{"formula": "amorphous InGaZnO4 (cooled at 270 K/ps)", "case": "O atom (bonded to 1 In and 2 Ga; 3.51 Å from the defect) at an O vacancy holding one H (charge -1; as H on metal; the missing O was bonded to 1 In, 1 Ga and 1 Zn; nearest metals Zn at 1.5 Å, Ga at 2.0 Å, In at 2.8 Å, In at 3.2 Å and Ga at 3.3 Å)", "xc": "HSE06 on r2SCAN geometries", "remark": "such values missed their lab check; a learned potential made the glass; it may ionize in a larger cell; metals trap two of the electrons, and in HSE06 such forms are almost never as stable as charge +1", "¹⁷O QCC (C_Q) [MHz]": 5.53}